First-principles data

- rutile SnO₂ (P4₂/mnm, No. 136), Hg incorporated on the Sn sublattice, charge -1, spin 1/2, about C2h symmetry, nucleus: Hg with 6 O at 2.14 to 2.31 Å, part of the defect and with the most spin: DD-PBE0 on HSE06 geometries (remark: the isotropic part lacks core polarization) isotropic hyperfine constant a_iso of mercury-199 -1638 MHz, anisotropic ¹⁹⁹Hg hyperfine constant b (A∥ = a + 2b) -169 MHz